Calculated properties

r²SCAN ΔSCF on r²SCAN+rVV10 geometries predicts that a C atom (bonded to H, O and 2 C) of intact adsorbed AlMe2(OiPr) on amorphous SiO2 with 4.1 OH per nm² (coverage 0.69 per nm²) (remark: its lab check passed, but had no case like this; one small patch, and a learned potential made the glass; the surface is metastable, as it has a lower form; at best metastable, as a reacted form is lower) has a core-level C 1s binding energy (from the vacuum level of the adsorbate-free surface, calibrated to one measured line) of 292.74 eV.
r²SCAN ΔSCF on r²SCAN+rVV10 geometries gives a C atom (bonded to H, C and S; C-C 1.36 Å, C-S 1.71 Å) of intact adsorbed thiophene on clean (0001) face of Al2O3 in the alpha phase (coverage 0.73 × 10¹⁴ cm⁻²) (remark: its lab check passed, but had no case like this) a core-level C 1s binding energy (from the vacuum level of the adsorbate-free surface, calibrated to one measured line) of 290.77 eV.
PBEsol ΔSCF on r²SCAN+rVV10 geometries predicts that a C atom (in C2H6NSi; bonded to 3 H and N; one of 2 alike) of reacted SiH3(NMe2) (split into C2H6NSi (on Ru) and 3 × H (on Ru)) on pristine ruthenium (0001) substrate (coverage 0.99 × 10¹⁴ cm⁻²) (remark: its lab check passed, but had no case like this; other products may be lower; the hole is probably overscreened in this small cell; a charge-transfer final state, so the main line may lie higher) has a core-level C 1s binding energy (from the Fermi level, calibrated to one measured line) of 285.71 eV.
PBEsol ΔSCF on r²SCAN+rVV10 geometries gives a C atom (bonded to 3 H and N; one of 8 alike) of intact adsorbed Sn(NMe2)4 on bare Si(100), with buckled dimers (p(2×2)) (coverage 0.85 per nm²) (remark: its lab check passed, but had no case like this; at best metastable, as a reacted form is lower) a core-level C 1s binding energy (from the vacuum level of the adsorbate-free surface, calibrated to one measured line) of 290.15 eV.
PBEsol ΔSCF on r²SCAN+rVV10 geometries gives a C atom (in C4H9S; bonded to 2 H, C and S) of reacted BuSH (split into C4H9S (on Mo) and H (on Mo)) on pristine molybdenum (110) substrate (coverage 0.89 × 10¹⁴ cm⁻²) (remark: its lab check passed, but had no case like this; other products may be lower) a core-level C 1s binding energy (from the Fermi level, calibrated to one measured line) of 284.83 eV.
HSE06 ΔSCF on r²SCAN+rVV10 geometries gives a C atom (bonded to 3 H and Si; one of 2 alike) of intact adsorbed SiMe2(NMe2)2 on amorphous HfO2 surface at a coverage of 6.7 OH per nm² (coverage 0.84 × 10¹⁴ cm⁻²) (remark: its lab check passed, but had no case like this; one small patch, and a learned potential made the glass) a core-level C 1s binding energy (from the vacuum level of the adsorbate-free surface, calibrated to one measured line) of 288.70 eV.